Simulation summary

## CaSiTeO6 (space group P312), (0001) surface
DFT (r2SCAN) results
E_surf: 1.15 J m⁻²

## CaZr2Ir2 (space group I4/mmm), (0 0 1) facet
DFT (r2SCAN) results
E_surf: 1.29 J m⁻²

## G-phase Hf6Co16Ge7, (1 1 1) facet
DFT (r2SCAN) results
E_surf: 2.13 J m⁻²

## CaB2C2 (space group I4/mcm), (0 0 1) facet
DFT (r2SCAN) results
E_surf: 1.39 J m⁻²

## ZnGa4As4S (space group R3m), (11-23) facet
r²SCAN+rVV10 results
remark: may be polar
E_surf: 0.98 J m⁻²

## NiAu3 (space group P4/mmm), (101) surface
r²SCAN+rVV10 results
E_surf: 1.52 J m⁻²

## Ba3MgTaNbO9 (space group P3m1), (11-20) surface
DFT (r2SCAN) results
E_surf: 1.23 J m⁻²

## LaMg4Ag2 (space group P42/mnm), (3 1 0) facet
DFT (r2SCAN) results
E_surf: 0.92 J m⁻²